DFT results

| compound | symmetry | case | functional | density of states within about 0.2 eV of the Fermi level [states/eV per atom] |
|---|---|---|---|---|
| Ti2Al2CN | #44 | - | PBEsol | 0.473 |
| MgAl5 | - | (010)-oriented film, t_film ≈ 7 Å, surface ∥ parent {110}_cubic | LDA | 0.471 |